{"compound": "Zn5Cd3S6Te2", "space_group": "No. 156", "system": "biaxially strained by +1.6% in the (0001) plane", "method": "Stillinger-Weber (force field)", "strain-induced change in total energy [meV atom⁻¹]": 6.390, "⟨σ_∥⟩ (tension positive) [GPa]": 2.590}
{"compound": "Cu4IrTi", "space_group": "No. 216", "system": "biaxially strained by -1.2% in the (001) plane", "method": "r2SCAN", "density of states N(E) averaged over approximately E_F ± 0.2 eV [states/eV per atom]": 0.758, "⟨σ_∥⟩ (tension positive) [GPa]": -4.318}
{"compound": "Co5Mo", "space_group": "No. 65", "method": "SevenNet-0 (machine-learned potential)", "E_form [eV/atom]": -0.08}
{"compound": "YbLiTe2", "space_group": "No. 166", "method": "HSEsol", "lowest zone-center optical phonon frequency (negative if imaginary) [cm⁻¹]": 96.98}
{"compound": "VNO2F6", "space_group": "No. 65", "method": "LDA", "remark": "doubtful: it relaxed to a cell whose proportions differ from the given one's by over 8%", "V/N [A^3/atom]": 10.4}
{"compound": "CuAu-ordered Ga2PAs", "space_group": "P-4m2", "system": "-1% biaxial strain in the (001) plane", "method": "GFN1-xTB (tight binding)", "strain-induced change in total energy [meV atom⁻¹]": 1.433, "⟨σ_∥⟩ (tension positive) [GPa]": -1.010}
{"compound": "Pt7Cu", "space_group": "Fm-3m", "method": "MN15-L", "density of states N(E) averaged over approximately E_F ± 0.2 eV [states/eV per atom]": 1.253}
{"compound": "Cu3Mn", "space_group": "No. 221", "method": "SCAN+rVV10", "remark": "not the ground state", "total magnetic moment per atom [μB/atom]": 1.06}